Computed values

Calculations on the reaction Ga-O + H2S → Ga-SH + H-O of one molecule with one Ga-O bond in Ga<sub>2</sub>O<sub>3</sub> (amorphous) (at one 1.88 Å bond picked as typical, with the attacked Ga bonded to 4 O, and the leaving O to 3 Ga at angles of 123° and 136° to the bond, before the molecule comes) with r²SCAN+rVV10 (remark: a learned potential made the glass) yield a net charge on the attacked Ga by Bader partitioning of 1.94 e and a Bader charge q(O) of the leaving atom of -1.33 e.